crystal  system  functional  remark  result
AlCl3* on Al3Ta(110) (Al-terminated) with 15.1 F per nm² pre-adsorbed  lateral cell area: 1.4 nm²  rev-vdW-DF2  the surface itself rearranges; the layer rearranges into a lower form than its reference; it may split as it lands; the search may have missed a lower arrangement of the layer; may include a further rebuilding of the surface  net Bader charge of the adsorbate 0.08 e; adsorption-induced work function change 0.01 eV; highest unscaled harmonic adsorbate frequency ω_max 602 cm-1
GeSe2 glass  one N2 molecule  r²SCAN on r²SCAN+rVV10 geometries  not checked against measurements; a learned potential made the glass; in some cells counted from a lower form of the glass  solution energy at the most stable site (relative to the free gas, negative if bound, median of 5 cells) 0.02 eV
fluorine-terminated (0001) surface of α-quartz SiO2 (9.7 F atoms per nm²)  etch step (*O)SiF3 + CH3F(g) → *OCH3 + SiF4(g) (CH3F breaking the last Si-O back bond; once the site has reacted with 1 HF), 1.44 nm² slab model  rev-vdW-DF2//r²SCAN+rVV10  r2SCAN+rVV10 missed its lab check on barriers; a barrierless path may exist; a higher saddle may lie on the way; other bonds change too; the saddle covers only a later part of the step; the saddle covers only part of the step  reverse barrier from the adsorbed products 3.31 eV
zircon-type HfSiO4  (Ti_Hf + N_O) complex, charge 0, spin 1/2, about Cs symmetry, nucleus: Hf with 7 O at 2.10 to 2.28 Å and 1 N at 2.31 Å, 2.31 Å from the atom with the most spin  DD-PBE0 on HSE06 geometries  the isotropic part lacks core polarization  isotropic component of the ¹⁷⁷Hf hyperfine tensor -16.3 MHz; ¹⁷⁷Hf anisotropic hyperfine parameter b (A∥ = a + 2b) -0.57 MHz